{"compound": "In(NMe2)3 adsorbed on hydroxylated β-Ga2O3(010), with 5.8 terminal OH and 5.8 bridging OH per nm²", "system": "intact molecule, surface coverage 0.73 nm^-2", "method": "r2SCAN+rVV10", "remark": "at best metastable, as a reacted form is lower in r2SCAN+rVV10; a bond of the surface opens", "shortest In(adsorbate)-O(surface) bond length [Å]": 2.17, "shortest N(adsorbate)-Ga(surface) bond length [Å]": 2.05, "largest adsorption-induced change in In-N bond length [Å]": 0.261, "largest adsorption-induced change in C-N bond length [Å]": 0.046, "largest adsorption-induced change in C-H bond length [Å]": -0.011}
{"compound": "InMe2Cl adsorbed on α-cristobalite SiO2(101) with 4.9 single silanols per nm²", "system": "intact molecule, surface coverage 0.61 nm^-2", "method": "r2SCAN+rVV10", "shortest In(adsorbate)-O(surface) bond length [Å]": 2.35, "smallest H-acceptor separation among surface-donated O-H···Cl hydrogen bonds [Å]": 2.14, "largest adsorption-induced change in In-Cl bond length [Å]": 0.113}
{"compound": "adsorbed (CH3)3In on a bare MgO(100) surface", "system": "intact molecule, surface coverage 0.71 nm^-2", "method": "r2SCAN+rVV10", "shortest In(adsorbate)-O(surface) bond length [Å]": 2.30, "largest adsorption-induced change in In-C bond length [Å]": 0.033}
{"compound": "(3-dimethylaminopropyl)dimethylindium adsorbed on bare wurtzite ZnO(10-10)", "system": "intact molecule, surface coverage 0.75 nm^-2", "method": "r2SCAN+rVV10", "remark": "partly dissociated, with a bond stretched by over 18%", "shortest In(adsorbate)-O(surface) bond length [Å]": 2.27, "shortest N(adsorbate)-Zn(surface) bond length [Å]": 2.09, "largest adsorption-induced change in In-N bond length [Å]": 2.507, "largest adsorption-induced change in In-C bond length [Å]": 0.038, "largest adsorption-induced change in C-N bond length [Å]": 0.014}